DFT results

[r2SCAN+U] Ca16AlV15O48 (space group P-1): ρ_calc = 4.27 g/cm3, energy above the convex hull of competing phases = 6 meV/atom
[DFT (r2SCAN)] Ta3W6Mo (space group P4/mmm): ρ_calc = 17.65 g/cm3, energy above the convex hull of competing phases = 4 meV/atom, cohesive energy per atom = 7.85 eV per atom, total DOS at the Fermi energy = 0.38 per eV per atom
[r2SCAN+rVV10] La3AlO6 (space group Cmc2_1): ρ_calc = 5.82 g/cm3, energy above the convex hull of competing phases = 44 meV/atom, cohesive energy per atom = 7.03 eV per atom
[DFT (r2SCAN)] Ti2W (space group P-3m1), no spin: ρ_calc = 9.50 g/cm3, total DOS at the Fermi energy = 1.371 per eV per atom
[r2SCAN+rVV10] Cu2ZnSiTe2S2 (space group Fmm2): ρ_calc = 5.15 g/cm3, energy above the convex hull of competing phases = 79 meV/atom, cohesive energy per atom = 3.60 eV per atom
[DFT (r2SCAN)] anti-Ruddlesden-Popper Sr4P2O (space group I4/mmm): ρ_calc = 3.85 g/cm3, energy above the convex hull of competing phases = -30 meV/atom, cohesive energy per atom = 4.18 eV per atom
[DFT (r2SCAN)] Mg6Rh (space group Cmcm): ρ_calc = 2.91 g/cm3, energy above the convex hull of competing phases = 38 meV/atom, cohesive energy per atom = 2.44 eV per atom, total DOS at the Fermi energy = 0.43 per eV per atom
[DFT (r2SCAN)] D019 Ti3In (space group P6_3/mmc): ρ_calc = 5.97 g/cm3, energy above the convex hull of competing phases = 20 meV/atom, cohesive energy per atom = 4.29 eV per atom, total DOS at the Fermi energy = 0.68 per eV per atom
[r2SCAN+rVV10] Li2Pb2S3 (space group P-3m1): ρ_calc = 5.67 g/cm3, energy above the convex hull of competing phases = 98 meV/atom, cohesive energy per atom = 3.60 eV per atom
[DFT (r2SCAN)] Sr2Al2O5 (space group Ima2): ρ_calc = 4.59 g/cm3, energy above the convex hull of competing phases = 52 meV/atom, cohesive energy per atom = 5.99 eV per atom
[r2SCAN+rVV10] LaZnSbO (space group P4/nmm): ρ_calc = 6.73 g/cm3, energy above the convex hull of competing phases = -76 meV/atom, cohesive energy per atom = 4.85 eV per atom
[r2SCAN+rVV10] LiAgO (space group I4/mmm): ρ_calc = 5.58 g/cm3, energy above the convex hull of competing phases = 9 meV/atom, cohesive energy per atom = 3.67 eV per atom
[DFT (r2SCAN)] Cu2GeSe3 (space group Cc): ρ_calc = 5.61 g/cm3, energy above the convex hull of competing phases = 12 meV/atom, cohesive energy per atom = 3.50 eV per atom [lab value: Cu2GeSe3 (Imm2): density 5.57 g/cm³]
[r2SCAN+rVV10] PtC4O2N2H10Cl2 (space group P-1): ρ_calc = 3.02 g/cm3, energy above the convex hull of competing phases = 160 meV/atom, cohesive energy per atom = 4.22 eV per atom
[DFT (r2SCAN)] Ba2InNbO6 (barium indium niobate) (space group Fm-3m): ρ_calc = 6.70 g/cm3, energy above the convex hull of competing phases = -61 meV/atom, cohesive energy per atom = 5.90 eV per atom
[r2SCAN+U] Li3Fe2F7 (space group C2/c): ρ_calc = 3.39 g/cm3, energy above the convex hull of competing phases = 54 meV/atom
[r2SCAN+rVV10] Ba2CuO2Cl2 (space group I4/mmm): ρ_calc = 5.35 g/cm3, energy above the convex hull of competing phases = -3 meV/atom, cohesive energy per atom = 4.84 eV per atom
[DFT (r2SCAN)] Zr4AsTe5 (space group C2/m): ρ_calc = 6.27 g/cm3, energy above the convex hull of competing phases = 60 meV/atom, cohesive energy per atom = 4.77 eV per atom, total DOS at the Fermi energy = 0.38 per eV per atom
[DFT (r2SCAN)] Y4InN3 (space group P6_3/mmc): ρ_calc = 5.95 g/cm3, energy above the convex hull of competing phases = 31 meV/atom, cohesive energy per atom = 5.75 eV per atom, total DOS at the Fermi energy = 0.23 per eV per atom
[DFT (r2SCAN)] Sc35IrSb18P18 (space group P3m1): ρ_calc = 4.78 g/cm3, energy above the convex hull of competing phases = 50 meV/atom, cohesive energy per atom = 4.88 eV per atom, total DOS at the Fermi energy = 0.25 per eV per atom
[DFT (r2SCAN)] ScSeS (space group P-1): ρ_calc = 4.02 g/cm3, energy above the convex hull of competing phases = 67 meV/atom, cohesive energy per atom = 4.87 eV per atom
[DFT (r2SCAN)] Li4YAs2 (space group R-3m): ρ_calc = 3.73 g/cm3, energy above the convex hull of competing phases = 34 meV/atom, cohesive energy per atom = 3.27 eV per atom, total DOS at the Fermi energy = 0.24 per eV per atom
[r2SCAN+rVV10] La4P3S (space group Cmmm): ρ_calc = 5.22 g/cm3, energy above the convex hull of competing phases = 2 meV/atom, cohesive energy per atom = 5.86 eV per atom, total DOS at the Fermi energy = 0.24 per eV per atom
[DFT (r2SCAN)] Cs2SiS3 (space group C2/m): ρ_calc = 3.20 g/cm3, energy above the convex hull of competing phases = -45 meV/atom, cohesive energy per atom = 3.82 eV per atom